First-principles data

Calculations on a neutral Cl vacancy defect (Vac_Cl) in LuSb2O4Cl in P4/mmm (32-atom supercell) with DFT-r2SCAN yield a mean radial displacement of the defect's first coordination shell (positive outward) of 0.009 Å and a largest displacement magnitude among host-lattice atoms of 0.048 Å. Calculations on WNiO4 (001) in P2_1/c (5.0 Å thick film) with DFT-r2SCAN yield a computed energy band gap of 2.03 eV. In the lab, bulk WNiO4 (wolframite, P2/c) shows a band gap of 2.97 eV. Calculations on SnAu3La3Mg2 in Amm2 with HISS yield a computed energy band gap of 0.00 eV. With DFT-HSE06, we obtain for a neutral Np interstitial in NpAs2 in P4/nmm (24-atom cell) (remark: doubtful) a total spin magnetic moment of the cell of 26.73 μB. With mBEEF, we obtain for Co2Mn (010) in Cmcm (12.7 Å thick film) (remark: doubtful) a vacuum work function of 4.55 eV. With PET-OMAD-S (machine-learned potential), we obtain for Al4HgZnPt10 in Immm an incompressibility of 208 GPa. Calculations on a neutral F interstitial in matlockite-type BaFI in P4/nmm (24-atom cell, from the pure elements) with SevenNet-l3i5+D3(BJ) (machine-learned potential) yield a defect formation energy of -1.82 eV. With SCAN+rVV10, we obtain for substitutional Sb on the Se site (Sb_Se) (site 7 of 7) in a sheet of Sn4SSe7 (on 1 of 21 sublattice sites) (remark: doubtful) a vacuum work function of 5.92 eV.